Calculated properties

Within PBE0-D3(BJ)/SMD//B3LYP-D4, H3PO4-mediated aqueous cleavage of the Si-O bond of Si(OH)2-O in a Si(OH)2O(SiH2O)3 ring cluster for SiO2, with H3O⁺ (reactants plus 3 explicit H2O, preformed etchant complex conc. 1 M, associative mechanism) (remark: this method missed its lab check) is found to have a ΔG‡(25 °C, largest rise from reactants or any earlier minimum) of 68.8 kJ/mol and a base-10 logarithm of the per-bond Eyring rate in s⁻¹ at 25 °C and a pre-associated etchant concentration of 1 mol L⁻¹ of 0.7. the gas-phase ion-pair formation e⁻ + GaH2(hmds) → GaH(hmds)⁺ + H⁻ + e⁻ (hmds: bis(trimethylsilyl)amido) was studied in r2SCAN-D4//ωB97X-D3(BJ) (remark: not checked against measurements), where its thermochemical onset at 0 K equals 8.46 eV. Si-O scission in Si(CF3)(OH)2-OSiH3 by H3O⁺-mediated hydrolysis in water, modelling a low-k film or a silane-derived monolayer (extra explicit waters: 3, etchant: 1 M, mechanism: associative, path: alternative to the lowest found) was studied in ωB97M-V/C-PCM//B3LYP-D4 (remark: this method missed its lab check; probably too high, as the hydronium must stay beside the bond), where its ΔG‡(25 °C, largest rise from reactants or any earlier minimum) equals 88.6 kJ/mol. Within HSE06 on r2SCAN geometries, the P63mc phase of AlN incorporating 1.3×10²¹ Ge atoms per cm³ in place of 2.78% of its Al atoms (neutral dopants on a regular lattice, r2SCAN cell of the dopant-free crystal, SOC off) (remark: not checked against measurements) is found to have a computed mean position of the majority-spin Ge s level in the band gap with respect to the valence band top of 4.14 eV, a computed lower band edge of the majority-spin Ge s defect band within the gap, above EV of 3.98 eV, a computed maximum energy of the majority-spin Ge s-derived gap states above the VBM of 4.19 eV, an occupation of the in-gap Ge s level in the majority-spin channel of 100 % and a Ge character of the majority-spin Ge s level in the band gap of 36 %.